DFT results

According to AM05, AgCaSrP [F$\bar{4}$3m] has an isotropic aggregate V$_{P}$ of 4.226 km/s, a polycrystalline shear wave velocity of 2.404 km/s and a θ$_{D}$ from the mean sound velocity of 274.9 K.
At the DFT (PBEsol) level, PbBaTe$_{2}$ [R$\bar{3}$m] shows a static dielectric constant ε$_{0}$ of 26.2.
According to r2SCAN meta-GGA, PtMgLaGe$_{2}$ [I$\bar{4}$m2] (same cell size and shape as SrMgPtGe$_{2}$) has a computed E$_{g}$ of 0.00 eV.
According to rVV10, Ga$_{3}$In$_{3}$SeS$_{2}$Te$_{3}$ [P1] has a computed E$_{g}$ of 0.26 eV.